Simulation summary

compound & space group & case & measured & functional & remark & result \\
\hline
ordered Mg0.75Cd0.25VF4 & Immm, orthorhombic & - & - & r²SCAN+U & - & density 3.93 g/cm³; energy above competing phases 20 meV/atom \\
α-FePO4 & P3121 & - & formation enthalpy = -1267 kJ/mol (α, 298 K) & hybrid DFT (HSE06) & - & energy of formation -2.15 eV/atom \\
Zr4SnB2N2 & P-6m2 & (10-13) surface & - & DFT (r2SCAN) & - & surface energy 1.73 J/m2 \\
VMoO5(OH) & P-1, triclinic & - & - & r²SCAN+D4 & - & shear modulus 32 GPa; Young's modulus 76 GPa \\
Zr2C & P-3m1, trigonal & (01-13) surface plane & - & r²SCAN+rVV10 & - & surface energy 1.96 J/m2 \\
stannite Cu2ZnSiSe4 & - & - & - & DFT (r2SCAN) & - & net moment 0.00 μB/atom \\
BaAgF6 & R-3m & - & - & DFT (r2SCAN) & - & density 5.04 g/cm³; energy above competing phases 11 meV/atom; cohesive energy 3.51 eV/atom; states at Fermi level 0.40 per eV per atom \\
Y2OsIr3 & R-3m & - & - & DFT (r2SCAN) & - & density 14.62 g/cm³; energy above competing phases 19 meV/atom; cohesive energy 7.01 eV/atom; states at Fermi level 0.74 per eV per atom \\
LiHf4Ta14Re16Bi4 & Amm2, orthorhombic & - & - & DFT (r2SCAN) & - & volume 18.4 Å³/atom \\
Na2CaGeO4 & Pmn21, orthorhombic & - & - & DFT (r2SCAN) & - & energy of formation -2.25 eV/atom \\
Ba6Sc2HfNbO12Br2 & P4mm, tetragonal & - & - & r²SCAN+rVV10 & - & energy of formation -3.33 eV/atom \\
GdSc22CrTe12Se24 & Pm & - & - & r²SCAN+rVV10 & - & energy of formation -1.72 eV/atom \\
CoZr2N2Se2 & R-3m, rhombohedral & - & - & DFT (r2SCAN) & - & shear modulus 59 GPa; Young's modulus 154 GPa \\
Y2Bi2Ni2ThO4 & I4/mmm, tetragonal & - & - & r²SCAN+rVV10 & the magnetic order is undecided & net moment 0.14 μB/atom \\
Er2OS2 & P21/c, monoclinic & - & - & the study of doping limits (r²SCAN, against HSE06's band edges) & - & n-type doping limit below the conduction-band bottom 0.00 eV; p-type doping limit above the valence-band top 0.10 eV \\
RaAc11Sb4Te8 & P-3m1, trigonal & - & - & r²SCAN+rVV10 & - & volume 38.3 Å³/atom \\
Mg2TiSnAs4 & I-42m, tetragonal & - & - & HSE06+D3 & - & computed band gap 0.65 eV \\
Zr3WRe5 & R-3m, rhombohedral & - & - & DFT (r2SCAN) & - & shear modulus 63 GPa; Young's modulus 174 GPa \\
NbMn2Co4Sn4 & P4/mmm, tetragonal & - & - & DFT (r2SCAN) & - & net moment 0.00 μB/atom \\
Fe2Ni6P & Cmmm, orthorhombic & (0 1 0) surface plane & - & RPBE & relaxed again to a volume 12% larger than its try's & adsorption energy of N by RPBE -0.13 eV; adsorption energy of O by RPBE 0.50 eV; adsorption energy of N less that of O by RPBE -0.64 eV \\
Cs16Rb8La8H4OF42 & P1, triclinic & (0 2 1) surface plane & - & DFT (r2SCAN) & - & surface energy 0.25 J/m2 \\
Al2TeSe2 & I41md & - & - & r²SCAN+rVV10 & - & density 4.00 g/cm³; energy above competing phases -15 meV/atom; cohesive energy 3.93 eV/atom \\
KIrS2 & P-3m1, trigonal & - & - & DFT (r2SCAN) & - & volume 20.3 Å³/atom \\
CsNaTh5Sb6 & R3m, rhombohedral & - & - & r²SCAN+rVV10 & - & volume 34.7 Å³/atom \\